With r2SCAN meta-GGA, we obtain for tetragonal Sn2RuNiNb2 [I-42d, No. 122] a Sn 5s orbital occupancy per atom of 1.3, an occupied Sn 5s band centre relative to the VBM of -7.95 eV, a Sn 5p orbital occupancy per atom of 2.9 and an occupied Sn 5p band centre relative to the VBM of -2.88 eV.
Calculations on NaSb2F7·H2O [P21/c] with r2SCAN meta-GGA yield a DOS effective mass md* of the conduction band of 2.4 mₑ, a conduction-band effective DOS at 300 K of 9.6e+19 per cm³, a splitting between the lowest and second-lowest conduction bands of 0.00 eV, a hole effective mass mp* of 3.5 mₑ, a mdh* of 4.0 mₑ and a hole effective density of states (Nv) at 300 K of 2e+20 per cm³.
Calculations on Pu4C2Cl5 [Immm] with r2SCAN meta-GGA yield a net magnetization of 0.51 T and a spin polarization ratio at the Fermi level of 85 %.
Calculations on SeOF2 [P21] with r2SCAN + SOC yield a magnitude of the valence-band spin splitting of 9 meV, a VB spin-splitting coefficient α of 0.06 eV Å and a magnitude of the conduction-band spin splitting of 100 meV.
Calculations on rhombohedral Co12Fe5Y2 [R-3m, No. 166] with r2SCAN meta-GGA yield an avg. Bader charge (Y) of 1.70 e, an avg. Bader charge (Fe) of 0.07 e and an avg. Bader charge (Co) of -0.31 e.
Calculations on NaCrAsO [Pmma] with r2SCAN meta-GGA yield an average interband ε₂ between 800 and 2500 nm of 7.3.
Calculations on triclinic CuIBr3 [P-1, No. 2] with r2SCAN+rVV10 yield an effective hole mass along a direction 10 degrees from the crystallographic b axis of 2.0 mₑ and a hole effective mass at 15° from the a* axis of 2.5 mₑ.
Calculations on orthorhombic AlAg2Pd3 [Cmmm, No. 65] with r2SCAN meta-GGA yield a closest Pd–Al contact distance of 2.60 Å and a closest Pd–Ag contact distance of 2.67 Å.